Simulation summary

## surface step CH3NC(CH3)NCH* + O* → CH3NC(CH3)NC* + OH* on the (0001) face of ruthenium
rev-vdW-DF2 results
C-H bond length in the transition state (breaking bond): 1.44 Å
hydrogen-oxygen distance in the activated complex (bond being formed): 1.27 Å
abs(ν_imag) at the TS, rigid slab: 1577 cm^-1
total net Bader charge of the adsorbed species in the TS geometry: -1.28 e
ZPE correction to the forward barrier: -0.18 eV

## reaction cod* + O* → cyclo[CH2CH2CHCHCH2CHCHCH]* + OH* on Rh(211), cod: 1,5-cyclooctadiene
rev-vdW-DF2 results
C-H bond length in the transition state (breaking bond): 1.47 Å
hydrogen-oxygen distance in the activated complex (bond being formed): 1.14 Å
abs(ν_imag) at the TS, rigid slab: 947 cm^-1
total net Bader charge of the adsorbed species in the TS geometry: -0.64 e
ZPE correction to the forward barrier: -0.17 eV

## surface step (CH3)3CN* + O* → CH3C(CH2)(CH3)N* + OH* on the (111) face of molybdenum
rev-vdW-DF2 results
C-H bond length in the transition state (breaking bond): 1.48 Å
hydrogen-oxygen distance in the activated complex (bond being formed): 1.25 Å
abs(ν_imag) at the TS, rigid slab: 1436 cm^-1
total net Bader charge of the adsorbed species in the TS geometry: -2.02 e
ZPE correction to the forward barrier: -0.17 eV